Simulation summary

Calculations on a (010) slab of Na2 Pt1 S2 (Immm) (film 16.5 angstroms in thickness) with HISS+SOC yield an electron affinity (EA) of 4.30 eV.
Calculations on ordered Si0.5Ge0.5 (C2) with HSE yield a mean atomic volume of 21.3 Å³/atom.
Calculations on P_S (site 2 of 3) in wurtz-stannite Cu2CdSnS4 (12.5% P-doped) with rVV10 yield a calculated energy gap between occupied and unoccupied states of 0.000 eV.
With GGA-PBEsol, we obtain for a (010) slab of As1 Sb3 Sc6 Se2 (C2/m) (film 5.9 angstroms in thickness) a specific surface energy of 1.08 J/m^2.
With PBEsol+DMFT, we obtain for a 2D form of Cd1 Cl6 V2 (C2/m) (1-layer) (remark: not the ground state) a largest long-lived d-shell local moment in the paramagnetic state of 2.972 μ_B and a largest unscreened (instantaneous) d-shell local moment of 3.047 μ_B.
Calculations on a (110) slab of Te4 Ti5 (I4/m) (film 21.4 angstroms in thickness) with GGA-PBEsol yield a DOS within ~0.2 eV of EF of 0.729 states/eV per atom.
With r²SCAN, we obtain for a (010) film of Ca2Pt2Cd (about 9 Å thick) (remark: doubtful) an E_vac − EF of 3.37 eV.
With PET-OMAD-S (machine-learned potential), we obtain for In_Mg in Mg1 Pd1 Rh1 Zn1 (F-43m) (on 1 of 8 sublattice sites) an energy of substitution of 0.11 eV.
With r2SCAN+SOC, we obtain for Ag_In in In1 La1 Ni2 (Pmma) (on 1 of 8 sublattice sites) a DOS within ~0.4 eV of EF of 0.664 states/eV per atom.
With r²SCAN, we obtain for a thin (100)-oriented layer of Ca1 Mg1 Sb2 (approximately 9 Å in thickness, {100}-oriented with respect to the parent tetragonal axes) a calculated band gap of 0.15 eV.
With vdW-DF2, we obtain for Hg_Ga in Ga2 Pd9 Ta1 (P4/mmm) (on 1 of 8 sublattice sites) (remark: doubtful: it includes the strain energy of another functional's geometry) an energy of substitution of 1.42 eV.
Calculations on the (100) surface of In4GeS3 (Pmmn) (13.9 Å film) with GGA-PBEsol yield a DOS within ~0.2 eV of EF of 0.239 states/eV per atom.
Calculations on a (001) slab of Cu1 Te1 Y2 (Cmcm) (film 8.7 angstroms in thickness) with r2SCAN+SOC yield an E_vac − EF of 3.17 eV.
With GGA-PBEsol, we obtain for a (110) slab of Hf1 Si2 Ta1 W2 (Fmm2) (film 8.7 angstroms in thickness) a specific surface energy of 2.56 J/m^2.
With HSE, we obtain for a (110) slab of Pd1 Ta1 (P4/nmm) (film 9.3 angstroms in thickness) a DOS within ~0.2 eV of EF of 0.586 states/eV per atom.
Calculations on the (11-20) surface of Co4PdNi (P-6m2) (6.3 Å film) with r²SCAN yield a DOS within ~0.2 eV of EF of 0.759 states/eV per atom, a spin polarization near the Fermi level of -63.21 % and a maximum site-projected spin moment of 2.161 μ_B.
Calculations on a (010) slab of Au1 Cs1 P1 Rb1 (Ama2) (film 15.2 angstroms in thickness) with r²SCAN yield a specific surface energy of 0.47 J/m^2.
Calculations on Ge_Al (site 2 of 7) in Al4 W1 (Cm) (on 1 of 24 sublattice sites) with r²SCAN yield an energy of substitution of 0.50 eV.
With r²SCAN, we obtain for a neutral Bi vacancy (8-fold site) in Ba4Bi2O (P21/m) (28-atom cell) (remark: doubtful: the result may have an error that comes from the set-up or the analysis) a maximum site-projected spin moment of 0.023 μ_B.
With MACE-MPA-0 (machine-learned potential), we obtain for As_Ge in Ge1 La5 Rh2 (Fmmm) (on 1 of 4 sublattice sites) an energy of substitution of -0.99 eV.
Calculations on a neutral Zn vacancy in Ba2Ag3ZnAl4 (P-4m2) (40-atom cell, from the pure elements) with HSE (remark: doubtful: it includes the strain energy of another functional's geometry) yield an energy of formation of 1.13 eV.
Calculations on La2InSi2 (P4/mbm) with r2SCAN+SOC yield a DOS within ~0.4 eV of EF of 0.438 states/eV per atom.
Calculations on Nb_Hf in Ge6 Hf4 Ru7 (Im-3m) (on 1 of 8 sublattice sites) with DFT-LDA yield a DOS within ~0.4 eV of EF of 0.586 states/eV per atom.
Calculations on C_N (next to 3 Al and 1 Sc) in Al1 Ga1 N3 Sc1 (P63mc) (on 1 of 18 sublattice sites) with GAM yield a total spin moment per cell of 1 μ_B and a maximum site-projected spin moment of 0.399 μ_B.
Calculations on Sc4ZrRh5 (P4/mmm) with vdW-DF3-opt1 yield a DOS within ~0.4 eV of EF of 0.586 states/eV per atom.
Calculations on Ta7Ir6 (R-3m) with r²SCAN yield a DOS within ~0.4 eV of EF of 0.781 states/eV per atom.
With HSE12s, we obtain for Ag2 Au1 Sr1 (R3m) a calculated band gap of 0.00 eV.
With GGA-PBEsol, we obtain for Cs1 F1 I1 (I4/mmm) a calculated band gap of 1.86 eV.
Calculations on Ru1 Zn4 (I4/m) with MACE-MPA-0 (machine-learned potential) yield a second-order elastic constant C44 of 72.12 GPa, a Poisson's ratio (Voigt–Reuss–Hill average) of 0.350, a polycrystalline longitudinal sound velocity of 4.014 km s⁻¹, a polycrystalline transverse sound velocity of 1.927 km s⁻¹ and a Debye temperature from elastic wave velocities of 267.1 K.
Calculations on a thin (110)-oriented layer of Co1 Se4 Ti2 (approximately 10 Å thick) with GGA-PBEsol yield an E_vac − EF of 4.83 eV.
Calculations on Co substituting for Ru in Mo3Ru (Pm-3n) (25% Co) with GGA-PBEsol yield a DOS within ~0.4 eV of EF of 1.104 states/eV per atom, a spin polarization near the Fermi level of -1.01 %, a total spin moment per cell of 0.508 μ_B and a maximum site-projected spin moment of 0.335 μ_B.
Calculations on In11SnSe12 (Cm) with r²SCAN yield an a-axis lattice constant of 11.03 Å, a b of 8.279 Å and a unit-cell parameter c of 14.87 Å.